{"formula": "K2Al2SeS3", "sg": "Cm", "xc": "HSE06", "mean distance from Al to its 6 nearest neighbours [Å]": 2.489}